DFT results

| formula | space group | system | theory | remark | result |
|---|---|---|---|---|---|
| bare (0001) β-Si₃N₄ | - | F atom (bonded to Si; the higher in binding energy of 2 such) of intact adsorbed SiF4, coverage 0.67 per nm² | PBEsol ΔSCF on r2SCAN+rVV10 geometries | its lab check passed, but had no case like this; the surface is metastable, as it has a lower form; partly dissociated, with a bond stretched by over 18%; at best metastable, as a reacted form is lower | F 1s core-level binding energy (CLBE, from the surface's pre-adsorption vacuum level, aligned to one measured peak) 693.26 eV |
| ordered Hf₀.₅Zr₀.₅O₂ | Pc, #7 | Y_Hf defect, polar orthorhombic phase, Hf and Zr in alternate (001) planes, charge +1, spin 1, about C1 symmetry, nucleus: O with 2 Hf at 2.14 to 2.20 Å, 1 Zr at 2.32 Å and 1 O at 2.36 Å, with the most spin | r2SCAN on HSE06 geometries | a lower, rearranged state exists; the defect's images may have set the spin's place | nuclear quadrupole coupling constant of ¹⁷O -8.37 MHz; integrated spin magnetization in the atom's Voronoi volume 0.569 electrons |
| Cu(iPr-amd) + O → Cu(CH₃CH(CH₃)NC(CH₂)NCH(CH₃)CH₃) + OH in the gas phase | - | iPr-amd: N,N'-diisopropylacetamidinate | PBE0-D3(BJ)//ωB97X-D3(BJ) | the same calculation in ωB97M-V missed its lab check on activation energies; the saddle lies below the separated products | activation enthalpy ΔH‡ at 298 K for the triplet pathway from isolated reactants -143.1 kJ/mol |
| Si₃N₄/Al₀.₂₅Ga₀.₇₅N stack with interfaces on the polar Al₀.₂₅Ga₀.₇₅N faces | - | Al atom (bonded to 3 N at 1.86 to 1.90 Å and 1 Se at 2.38 Å; bonded to the added Se; 1.0 Å into the Al0.25Ga0.75N from the interface at the metal face (0001) of Al0.25Ga0.75N) at an N dangling bond (backed by two Si and one Al) with Se in place of the N (charge +2; 1.4 Å into the amorphous Si3N4 from the interface at the metal face (0001) of Al0.25Ga0.75N) in a stack | HSE06 ΔSCF | atoms' shifts narrowly missed their lab check; one small model of the interface; includes a wider rearrangement of the stack; its carriers may lie in a trap of the stack's own; a bond of the stack has broken; the frozen core made Al's shifts 12% off in test molecules | ΔEB(Al 2p) relative to the same atom in the defect-free system 0.40 eV |
| parallel bilayer of MgBr2 midway between AbC AbC and AbC BcA stacking | - | sites lettered from the bottom, anions in capitals | r2SCAN+rVV10 | not checked against measurements | interlayer sliding energy measured from the AbC AbC registry 11.22 meV per unit cell; interlayer gap Δz between the interfacial atomic planes 3.413 Å |
| (101)-oriented alpha-cristobalite SiO₂ with a silanol number of 4.9 OH/nm2 (all single silanols) | - | reaction O-SiH2(NHtBu)* + H2O2 → O-SiH(NHtBu)(OH)* + H2O (oxidant's insertion; following O-H* + SiH2(NHtBu)2 → O-SiH2(NHtBu)* + tBuNH2; the grafted Si is bonded to one O of the surface), 1.63 nm² cell | r2SCAN+rVV10 | not checked against measurements | forward barrier from the adsorbed state 1.13 eV; E(TS) − E(separated reactants) 0.37 eV; reverse activation energy relative to the adsorbed products 5.92 eV |
| Rh interstitial in a-ZnSnO₃ | - | charge +3, Fermi level at mid-gap, mean over cells' lowest sites | r2SCAN+rVV10 on r2SCAN geometries | not checked against measurements; a learned potential made the glass | insertion energy relative to bulk Rh -0.69 eV; solution energy relative to an isolated Rh atom -6.48 eV |
| amorphous phase of In-Ga-Zn-O with 2:1:1 cation stoichiometry | - | In atom (bonded to 6 O; 3.15 Å from the defect) at interstitial H (charge -1; as H on metal; nearest metals In at 1.8 Å, In at 1.9 Å, Zn at 2.7 Å, Zn at 3.0 Å and In at 3.2 Å) | r2SCAN | not checked against measurements; a learned potential made the glass; usually not the lowest form at this charge; without the cell's charged background, about 0.2 eV higher per unit of positive charge; with the core hole its sign may differ | initial-state In 1s core-level shift (CLS) from the mean In binding energy in the defect-free film 0.24 eV; initial-state chemical shift of the In 1s XPS binding energy from the same atom's defect-free value 0.21 eV |
| 4H-SiC | P6₃mc, #186 | Cl_C–Ga_Si complex, 4H polytype, charge -2, C1 symmetry, atom: the defect's Cl, with 3 Si and 1 Ga as neighbours | RPBE at r2SCAN's lattice | - | highest single-atom vibrational wavenumber with all other atoms frozen 310 1/cm |
| GaN | - | Ptᵢ defect, charge +3, spin 1/2, about C1 symmetry, nucleus: N with 4 Ga at 1.96 to 2.03 Å and 1 Pt at 2.39 Å, 2.39 Å from the atom with the most spin | HSE06 | this charge is never the stable one | isotropic part of the nitrogen-14 hyperfine tensor 38.1 MHz; nitrogen-14 anisotropic hyperfine parameter (A∥ − a)/2 11.5 MHz; integrated spin magnetization in the atom's Voronoi volume 0.220 electrons; PAW-sphere s spin population of the atom 0.015 electrons; PAW-sphere p spin population of the atom 0.156 electrons |
| ZrSi₂ | Cmcm, #63 | vanadium hopping between interstitial positions, axes c < a < b | r2SCAN | - | Bader charge on V in the most stable configuration 0.42 e; μ(V) in the lowest-energy state 0 Bohr magnetons; defect relaxation volume in the ground state 18.3 Å^3; shortest V-Si distance in the lowest-energy state 2.28 Å; shortest V-Zr distance in the lowest-energy state 2.84 Å |
| Ga-Zn-O in the amorphous phase (Ga:Zn at. ratio 1:1) | - | O atom (neighbours Ga at 1.93 Å (which has 4 O), Zn at 1.94 Å (4 O), Ga at 2.00 Å (3 O), Zn at 2.07 Å (4 O); 1.7 Å from the defect) at an O vacancy (charge 0; the missing O was bonded to 2 Ga and 1 Zn; nearest metals Ga at 1.4 Å, Zn at 1.8 Å, Ga at 2.0 Å, Zn at 3.1 Å and Zn at 3.2 Å) | r2SCAN | not checked against measurements; a learned potential made the glass; with the core hole its sign may differ | initial-state O 1s core-level shift (CLS) from the mean O binding energy in the defect-free film 0.39 eV; initial-state chemical shift of the O 1s XPS binding energy from the same atom's defect-free value 0.70 eV |
| product complex of the vapor-phase ligand redistribution MoH₂Cl₃ + AlH₃ → MoH₃Cl₂ + AlH₂Cl | - | doublet | ωB97M-V//ωB97X-D3(BJ) (ωB97X-V for some structures) | not checked against measurements | ΔH_298 with respect to the isolated reactants -200.8 kJ/mol |
| InGaZnO₄ (amorphous, bare surface) | - | reaction AlMe2(OiPr) → AlMe(OiPr)* + Me* (dissociative adsorption), 1.16 nm² cell | r2SCAN+rVV10 | one patch of a glass that a learned potential made | outward dipole moment change of the cell, from the pre-step surface to the adsorbed products 0.57 e Å |
| a single Sn adatom on Ta(100) | - | - | transition-state theory on RPBE with r2SCAN+rVV10's prefactor | the same calculation in r2SCAN+rVV10 missed its lab check on barriers; the prefactor is assumed, and may be tenfold off | exchange rate per path with a surface atom at 25 °C 2.2e-22 s⁻¹; exchange rate per path with a surface atom at 100 °C 1.7e-15 s⁻¹; exchange rate per path with a surface atom at 250 °C 1.2e-07 s⁻¹; exchange rate per path with a surface atom at 400 °C 0.0026 s⁻¹ |
| bare Ru(0001) | - | I atom (bonded to Ti, and to 3 Ru of the surface; one of 2 alike) of intact adsorbed TiI4, coverage 0.99 per nm² | PBEsol ΔSCF on r2SCAN+rVV10 geometries | its lab check passed, but had no case like this; partly dissociated, with a bond stretched by over 18%; at best metastable, as a reacted form is lower | I 3d5/2 core-level binding energy relative to EF (calibrated against one experimental peak) 620.14 eV |